DFT results

r2SCAN ΔSCF on r2SCAN+rVV10 geometries predicts that a C atom (bonded to 3 H and S) of intact adsorbed MeSH on SiO2 (amorphous, dried, strained and exposed Si, free OH: 1.4/nm²) (areal coverage of 0.69 per square nanometer) (remark: its lab check passed, but had no case like this; one small patch, and a learned potential made the glass; the surface is metastable, as it has a lower form) has a C 1s core-level binding energy (CLBE, from the surface's pre-adsorption vacuum level, aligned to one measured peak) of 292.21 eV.